Simulation summary

We ran LDA (VWN) on ZrCo5 [Cmmm] (remark: doubtful: it includes the strain energy of another functional's geometry) and found that its energy relative to the F-43m phase is 36.01 meV per atom.
When In2Te3 [P3m1] is calculated with PET-MAD-S 1.6 (machine-learned potential) (remark: doubtful: it includes the strain energy of another functional's geometry), the energy relative to the F-43m phase is 215.0 meV per atom.
When TaNiGa [Cmcm] is calculated with hybrid DFT (HSE06) (remark: doubtful: it includes the strain energy of another functional's geometry), the energy relative to the F-43m phase is 48.58 meV per atom.